amorphous Al2O3 with 7.2 OH groups/nm², F atom (bonded to Mo, and to Al of the surface) of intact adsorbed MoF6, 0.90 nm⁻² coverage; HSE06 ΔSCF on r2SCAN+rVV10 geometries (remark: its lab check passed, but had no case like this; one small patch, and a learned potential made the glass; the surface is metastable, as it has a lower form; includes a rearrangement of the slab; at best metastable, as a reacted form is lower; a bond of the surface opens); core-level F 1s binding energy (from the vacuum level of the adsorbate-free surface, calibrated to one measured line): 690.39 eV
hydroxylated monoclinic HfO2(-111), with 2.3 terminal OH and 2.3 bridging OH per nm², F atom (in C2F3O2; bonded to C; one of 3 alike) of the adsorbed product of the step OH* + CF3COOH → O2CCF3* + H2O, coverage 0.76 per nm²; HSE06 ΔSCF on r2SCAN+rVV10 geometries (remark: its lab check passed, but had no case like this; the product may have lower forms); core-level F 1s binding energy (from the vacuum level of the adsorbate-free surface, calibrated to one measured line): 693.52 eV
fluorine-passivated Si(111) surface with one F per outermost Si atom, surface F atom (bonded to Si, and to Hf of the adsorbate; level with the adsorbate-free surface's top heavy atom) beside reacted HfCl4 (split into Cl3FHf (with F from the slab, on F) and Cl (on Si)), 0.87 nm⁻² coverage; r2SCAN ΔSCF on r2SCAN+rVV10 geometries (remark: its lab check passed, but had no case like this; an idealized termination; other products may be lower); core-level F 1s binding energy (from the vacuum level of the adsorbate-free surface, calibrated to one measured line): 692.52 eV
amorphous SiO2 with 4.1 OH groups/nm², F atom (in a molecule with no bond to the surface; bonded to Cl) of intact adsorbed ClF3, 0.69 nm⁻² coverage; HSE06 ΔSCF on r2SCAN+rVV10 geometries (remark: its lab check passed, but had no case like this; one small patch, and a learned potential made the glass; the surface is metastable, as it has a lower form; less sure, as electrons probably drifted into a level that the hole pulls down); core-level F 1s binding energy (from the vacuum level of the adsorbate-free surface, calibrated to one measured line): 693.37 eV